Task: estimate the HSE06-D3//r2SCAN+rVV10 result for C2H6 adsorbed on the α-cristobalite SiO2 (101) surface (4.9 single silanols nm⁻²) (undissociated, 0.61 molecules/nm²) (remark: the same calculation in r2SCAN+rVV10 missed its lab check).
Answer: adsorption energy (negative if bound) -0.26 eV